DFT results

gaseous MnBr⁺, sextet, cation of: manganese monobromide by ωB97X-D3(BJ) => R_Mn–Br 2.235 Å